With HSE06, we obtain for Ca₃HfZr₂Sb₆ (space group Cm) a calculated Eg of 0.0 eV.
With optB88-vdW, we obtain for LiBaAs (space group P6̄m2) a Hill-averaged shear modulus GH of 23.95 GPa, a Young's modulus (Voigt–Reuss–Hill average) of 58.67 GPa, an elastic stiffness c11 of 75.17 GPa, an elastic stiffness c12 of 20.43 GPa and an elastic stiffness c13 of 12.43 GPa.
With SevenNet-0 (machine-learned potential), we obtain for AgTlGeF₆ (space group P312) (-3% (0001) biaxial strain) a volume of 19 Å³ per atom.
With SevenNet-0 (machine-learned potential), we obtain for Ta₂WSi₆ (space group C222) a lowest optical phonon frequency at Γ (imaginary shown as negative) of 71.59 cm-1.